Calculated properties

Mo3Ru3Ga2 (space group R3m), +3% biaxial strain in the (0001) plane, other dimensions held by r²SCAN → calculated E_g 0.00 eV
WCu4 (space group I4/m) by HISS → calculated E_g 0.00 eV
TaCu2 (space group Fd-3m), -0.8% biaxial strain in the (110) plane by OFR2 → calculated E_g 0.00 eV
gallium antimonide (GaSb) (space group Pa-3) by r2SCAN+D3(BJ) → calculated E_g 0.00 eV [experiment: GaSb (F-43m): band gap 0.67 eV (298 K)]
Ge3SiC2 (space group P1), P = 5 GPa by GGA-PBEsol → calculated E_g 0.00 eV
Zr3TiS8 (space group R-3m), at 1 GPa by HSEsol → calculated E_g 1.02 eV
KTlO (space group C2/m), -2.4% uniaxial strain parallel to [010] by DD-PBE0 → calculated E_g 2.14 eV
monoclinic gallium(III) selenide, +0.5% uniaxial strain parallel to [010] by GGA-PBEsol → calculated E_g 1.04 eV [experiment: unstrained Ga2Se3 (β, Cc): band gap 2.04 eV (77 K, indirect, electroabsorption)]
Pt5S8Se2 (space group P-3m1) by sX-LDA → calculated E_g 0.57 eV
Si4Ge3Sn (space group Amm2), P = 4 GPa by GGA-PBEsol → calculated E_g 0.00 eV
Bi3SbSe2Te4 (space group Pm), +1% biaxial strain in the (010) plane by HSE06+D3 → calculated E_g 0.65 eV
Hf2NiCu3AlGa (space group P3m1) by HSE06 → calculated E_g 0.00 eV